Q: What does r2SCAN with HSE06's shift give for melt-quenched amorphous Hf0.54Al0.28La0.18Ox (remark: a learned potential made the glass)?
A: The computed Tauc optical gap is 5.55 eV and the index of refraction at 633 nm is 1.975.

Q: What does r2SCAN+rVV10 give for melt-quenched amorphous B–C–N (30 at.% B, 61 at.% C and 9 at.% N, 3.259 g/cm3) (remark: a learned potential made the glass)?
A: The Young's modulus E is 686 GPa, the mean number of nearest neighbours is 4.02, the average bond distance is 1.557 angstrom, the energy of formation ΔEf is 0.371 eV/atom and the calculated pressure is 32 GPa.

Task: estimate the r2SCAN+rVV10 result for amorphous Hf65Si35 oxynitride with 43% N (remark: a learned potential made the glass).
Answer: mass per unit volume 7.653 g/cc, Young's modulus E 151 GPa, average cation CN 5.28, average bond distance 2.019 angstrom and energy of formation ΔEf -2.55 eV/atom

Task: estimate the r2SCAN with HSE06's shift result for amorphous Sb14Ge12Ga8Te66 (remark: a learned potential made the glass; this method failed a lab check: Tauc gap, between like materials).
Answer: computed Tauc optical gap 0.676 eV

Task: estimate the r2SCAN+rVV10 result for melt-quenched amorphous CH (atomic ratio C:H = 53:47, 2.201 g/cm3) (remark: a learned potential made the glass).
Answer: Young's modulus E 257 GPa, mean number of nearest neighbours 3.72, average bond distance 1.502 angstrom, energy of formation ΔEf 0.170 eV/atom and calculated pressure 23 GPa

Q: What does r2SCAN with HSE06's shift give for melt-quenched amorphous aluminum barium hafnium oxynitride (Al0.51Ba0.39Hf0.1O0.856N0.333) (remark: a learned potential made the glass)?
A: The computed Tauc optical gap is 3.73 eV and the index of refraction at 633 nm is 1.899.

Task: estimate the r2SCAN with HSE06's shift result for melt-quenched amorphous Si0.48B0.18Zn0.18K0.16Ox (remark: a learned potential made the glass).
Answer: computed Tauc optical gap 5.06 eV and index of refraction at 633 nm 1.506

Q: What does r²SCAN give for melt-quenched amorphous La0.66Ba0.34Ox (remark: a learned potential made the glass)?
A: The low-frequency dielectric constant is 22.3.

Task: estimate the r2SCAN+rVV10 result for amorphous Si56Mg44 oxynitride with 43% N (remark: a learned potential made the glass).
Answer: mass per unit volume 2.882 g/cc, Young's modulus E 147 GPa, average cation CN 4.31, average bond distance 1.875 angstrom and energy of formation ΔEf -2.17 eV/atom

Task: estimate the r2SCAN+rVV10 result for melt-quenched amorphous arsenic-tellurium-selenium (30 at.% As, 20 at.% Te and 50 at.% Se) (remark: a learned potential made the glass).
Answer: mass per unit volume 4.723 g/cc, Young's modulus E 16.1 GPa, mean number of nearest neighbours 2.34, average bond distance 2.496 angstrom and energy of formation ΔEf 0.00759 eV/atom

Task: estimate the r²SCAN result for melt-quenched amorphous ZrSiSrOx (Zr:Si:Sr = 76:15:9) (remark: a learned potential made the glass).
Answer: low-frequency dielectric constant 20.5

Task: estimate the r2SCAN with HSE06's shift result for melt-quenched amorphous Si0.64Ca0.2Y0.16Ox (remark: a learned potential made the glass).
Answer: computed Tauc optical gap 6.51 eV and index of refraction at 633 nm 1.633

Q: What does r2SCAN with HSE06's shift give for melt-quenched amorphous Al0.29Hf0.28Y0.22Zr0.21Ox (remark: a learned potential made the glass)?
A: The computed Tauc optical gap is 5.49 eV and the index of refraction at 633 nm is 2.005.

Q: What does r2SCAN+rVV10 give for melt-quenched amorphous Si0.52Al0.25Zr0.23Ox (remark: a learned potential made the glass)?
A: The mass per unit volume is 3.085 g/cc, the Young's modulus E is 82.9 GPa, the average cation CN is 4.49, the average bond distance is 1.809 angstrom and the energy of formation ΔEf is -3.14 eV/atom.

Task: estimate the r2SCAN with HSE06's shift result for melt-quenched amorphous Ta0.65Al0.27Ti0.08Ox (remark: a learned potential made the glass).
Answer: computed Tauc optical gap 4.64 eV and index of refraction at 633 nm 2.030

Task: estimate the r2SCAN+rVV10 result for melt-quenched amorphous hafnium aluminum silicon oxynitride (Hf0.75Al0.13Si0.12O1.505N0.287) (remark: a learned potential made the glass).
Answer: mass per unit volume 8.265 g/cc, Young's modulus E 147 GPa, average cation CN 5.74, average bond distance 2.044 angstrom and energy of formation ΔEf -3.22 eV/atom

Task: estimate the r²SCAN result for melt-quenched amorphous ZrSiHfTiOx (Zr:Si:Hf:Ti = 36:35:23:6) (remark: a learned potential made the glass).
Answer: low-frequency dielectric constant 12.8

Task: estimate the r2SCAN with HSE06's shift result for melt-quenched amorphous Si–Sb–Te–Se (43 at.% Si, 20 at.% Sb, 6 at.% Te and 31 at.% Se) (remark: a learned potential made the glass; this method failed a lab check: Tauc gap, between like materials).
Answer: computed Tauc optical gap 0.979 eV

Q: What does r2SCAN+rVV10 give for melt-quenched amorphous AlBOx (Al:B = 53:47) (remark: a learned potential made the glass)?
A: The mass per unit volume is 2.643 g/cc, the Young's modulus E is 98.2 GPa, the average cation CN is 3.92, the average bond distance is 1.661 angstrom and the energy of formation ΔEf is -2.88 eV/atom.

Q: What does r2SCAN with HSE06's shift give for amorphous Ge34Te53Se13 (remark: a learned potential made the glass; this method failed a lab check: Tauc gap, between like materials)?
A: The computed Tauc optical gap is 0.584 eV.

Q: What does r2SCAN with HSE06's shift give for melt-quenched amorphous Ga–Ge–Te–Se (28 at.% Ga, 22 at.% Ge, 15 at.% Te and 35 at.% Se) (remark: a learned potential made the glass; this method failed a lab check: Tauc gap, between like materials)?
A: The computed Tauc optical gap is 0.972 eV.

Q: What does r2SCAN+rVV10 give for amorphous Ge49Sb20Se31 (remark: a learned potential made the glass)?
A: The mass per unit volume is 5.203 g/cc, the Young's modulus E is 38.9 GPa, the mean number of nearest neighbours is 3.24, the average bond distance is 2.557 angstrom and the energy of formation ΔEf is -0.00959 eV/atom.

Q: What does r2SCAN+rVV10 give for glassy Si-C-H (37 at.% C and 5 at.% H, balance Si, 2.605 g/cc) (remark: a learned potential made the glass)?
A: The Young's modulus E is 203 GPa, the average bond distance is 2.013 angstrom, the energy of formation ΔEf is 0.200 eV/atom and the calculated pressure is -4.8 GPa.

Q: What does r2SCAN with HSE06's shift give for melt-quenched amorphous Al0.5Hf0.36Si0.14Ox (remark: a learned potential made the glass)?
A: The computed Tauc optical gap is 6.02 eV and the index of refraction at 633 nm is 1.842.